Crystal; Case; Method; Remark; Isotropic ⁹¹Zr hyperfine coupling a [MHz]
monoclinic zirconium(IV) oxide; complex formed by a Nb substitutional on Zr and a La substitutional on Zr, charge +1, spin 1/2, about C1 symmetry, nucleus: Zr with 7 O at 2.03 to 2.51 Å, 2.51 Å from the atom with the most spin; PBEsol on HSE06 geometries; "a lower, rearranged state exists; the isotropic part is numerically unsure by about 3 MHz; the isotropic part lacks core polarization"; 8.73